DFT results

Formula & Space group & Functional & Volume per atom [Å3/atom] \\
\hline
NiV2 & Fm-3m & r2SCAN meta-GGA & 14.2 \\
Cd8S2Se3Te3 & Pmm2 & DFT (PBE) & 26.9 \\
LaNi2Ge2 & I4/mmm & MACE-MPA-0 (machine-learned potential) & 17.5 \\
Sr2ZrNbO6 & P4/mmm & DFT (PBE) & 14.0 \\